monoclinic (P21/c) Hf0.5Zr0.5O2 with Zn on 3.12% of the cation sites and compensating vacancies on 1.56% of the O sites, clamped to the polar phase's (111) plane at +2% biaxial strain, in its own lowest orientation, one quasi-random Zr16Hf15ZnO63 cell by r2SCAN+rVV10 => effective number of nearest neighbors of Zn 5.6, average bond distance of Zn to its bonded neighbors 2.124 angstrom, effective number of nearest neighbors of Hf 6.7, average bond distance of Hf to its bonded neighbors 2.124 angstrom, effective number of nearest neighbors of Zr 6.6, average bond distance of Zr to its bonded neighbors 2.136 angstrom
one Fe atom on free-standing graphene with a six-atom hole (one ring) whose 6 rim atoms each carry one H by r2SCAN+rVV10 (remark: not checked against measurements; the top is a crossing of two electronic states; assumes that the spin changes freely) => through-sheet diffusion barrier from where the atom lands 1.01 eV
SnGeSSe in SnS-type monolayer form, Ge and S up, Sn and Se down, optimized after seeding polar displacements by PBEsol with spin-orbit coupling (remark: not checked against measurements) => valence-band maximum (VBM) referenced to the upper vacuum level, located 0.79 of the way along Γ→X -4.740 eV, CB edge position (0.95 of the way from the zone centre to Y) vs. top vacuum level -3.929 eV
[Sn(H$_3$SiO$_4$)(OH)$_3$(H$_2$O)$_2$] = [Sn(H$_3$SiO$_4$)(OH)$_4$(H$_2$O)]⁻ + H⁺ in aqueous solution, ligand, in any protonation state: silicate by DLPNO-CCSD(T)/CBS//B3LYP-D4 plus ωB97M-V/SMD solvation with no outer waters and a literature proton hydration energy (remark: the same calculation in ωB97M-V/SMD missed its lab check; the method's mean absolute error on like measurements is 4.4 log units) => acid ionization constant (pK_a) at 25 °C 4.3
an O vacancy with added NH near the interface of amorphous HfO2 on amorphous In2O3, 2.0 Å into the amorphous HfO2 from interface 1 by hybrid DFT (HSE06) (remark: one site in one model; a metastable level; the passivant doesn't stay bonded at the defect; the defect moves or rebonds away from this site; a nearby site is lower; a lower state of another sort isn't counted; includes a wider rearrangement of the stack; this method missed its lab check) => (+6/+5) charge transition level above the a-In$_2$O$_3$ VBM 1.51 eV
NH$_3$ on Ru(10$\bar{1}$5) in the presence of preadsorbed EtCp (1.8 ligands/nm²), slab cell with a surface area of 1.69 nm² by RPBE//rev-vdW-DF2 (remark: the same calculation in rev-vdW-DF2 missed its lab check on clean surfaces) => energy of adsorption (negative = exothermic) -0.27 eV
V_O + 2 F near the a-HfO$_2$/a-InGaZn$_4$O$_7$ interface, z = 1.0 Å into amorphous HfO$_2$, with z = 0 at interface 1 by hybrid DFT (HSE06) (remark: one site in one model; the defect moves or rebonds away from this site; a lower structure may be missing; not checked against measurements) => binding energy (positive if bound) relative to 2 separate atoms of interstitial F 4.1 Å into the amorphous HfO$_2$, Fermi level at the VBM of amorphous InGaZn$_4$O$_7$ 0.18 eV, binding energy, positive = bound, referenced to 2 separate F interstitial atoms 4.1 Å into the amorphous HfO$_2$, at E$_F$ = E$_{mid}$(a-InGaZn$_4$O$_7$) 0.18 eV
wurtzite Al$_{0.67}$Sc$_{0.33}$N(0001) thin-film capacitor with its top and bottom W(110) electrodes shorted together, 8 cation planes thick, ordered alloy with zigzag chains of the rarer cation, bcc W strained to fit the film, abrupt single-domain model, with 2/3 N added for each outermost cation at its top interface, polarized away from the top interface, at the interface that the polarization points away from by r2SCAN+rVV10 (remark: not checked against measurements; an electrode reconstructed) => areal number density of film Sc to electrode W contacts 13.3 per nm², d$_{min}$(Sc_film–W_electrode) 3.16 angstrom, mean contact distance d(Sc_film–W_electrode) 3.54 angstrom
a shorted capacitor of polar (Pca21) Hf0.5Zr0.5O2 (111) between Pt(111) electrodes, 6 cation planes thick, ordered alloy, fcc Pt strained to fit the film, abrupt single-domain model, polarization counted from cubic fluorite, with W in place of all the outermost cations and 1 O added for each outermost cation at its top interface by PBEsol on r2SCAN+rVV10 geometries (remark: not checked against measurements; an electrode reconstructed; sensitive to spin; such voltages were far off in lab checks, mostly with the wrong sign) => built-in voltage V$_{bi}$ (top minus bottom electron barrier, D = 0) -0.29 V
otherwise bare Ge(001)-(2×1) strained −3.0% in plane, reaction PH2* → PH* + H* (decomposition of an adsorbed fragment; the group's H moves to a surface Ge atom that is two bonds from its site, and its P atom bonds to a surface Ge atom that is two bonds from its site) at the two atoms of one dimer (Ge-PH2 and Ge-H), in-plane supercell area 2.41 nm² by HSE06-D3(BJ)//r2SCAN+rVV10 (remark: not checked against measurements) => reaction energy (negative = exothermic) 0.56 eV, ΔE$_r$ to the product at the lowest-energy site found 0.01 eV
silicon (space group Fd-3m) substitutionally doped with beryllium to 3.9×10²⁰ atoms/cm³ (0.781 atomic percent), neutral dopants arranged periodically, fixed undoped r2SCAN cell, without spin-orbit interaction by TASK on r2SCAN geometries (remark: the same calculation in HSE06 missed its lab check) => calculated E$_g$(charged) − E$_g$(neutral) for the undoped host with as many holes in jellium 0.017 eV, optical effective mass of the undoped host with the same number of holes in a jellium background 0.333 m₀, unscreened plasma energy of the undoped host at the same hole concentration with a jellium background 1.79 eV
SnO$_2$ (space group P4$_2$/mnm), rutile-type structure, uniaxial tension along [001], other stresses relaxed by HSE06 on r2SCAN geometries (remark: past the first instability in r2SCAN; on a coarse k-mesh that may miss the band edges) => E$_g$ at σ$_{max}$(r2SCAN) 1.81 eV